{"compound": "tetragonal UFe2Si2", "space_group": "I4/mmm", "method": "r2SCAN", "remark": "doubtful", "average volume per atom [Å^3/atom]": 15}
{"compound": "monoclinic Ag2HgSiS3Te", "space_group": "Cm", "method": "r2SCAN", "average volume per atom [Å^3/atom]": 24}
{"compound": "hexagonal La2Zn3Al6", "space_group": "P-62m", "method": "PBEsol", "average volume per atom [Å^3/atom]": 20}
{"compound": "orthorhombic SrPb2F6", "space_group": "Immm", "method": "r2SCAN+rVV10+SOC", "average volume per atom [Å^3/atom]": 17}
{"compound": "Hf3Zr2CN4", "space_group": "I4/mmm", "method": "PBEsol", "average volume per atom [Å^3/atom]": 12}
{"compound": "orthorhombic In5P2AsSb2", "space_group": "Imm2", "method": "PBEsol", "average volume per atom [Å^3/atom]": 29}
{"compound": "monoclinic Zr2Mo2SiGe", "space_group": "P21/m", "method": "MACE-MPA-0 (machine-learned potential)", "average volume per atom [Å^3/atom]": 17}
{"compound": "tetragonal Zr2Sn", "space_group": "P4/nmm", "method": "MACE-MPA-0 (machine-learned potential)", "average volume per atom [Å^3/atom]": 23}